Calculated properties

Calculations on BaNi$_{2}$Si$_{2}$ (001) (Cmcm, No. 63) with learned potential, on a structure that it relaxed and DFT didn't yield a CO adsorption energy E$_{ads}$ by machine-learned force field (MLFF-optimised geometry, not re-optimised with DFT) of -0.49 eV.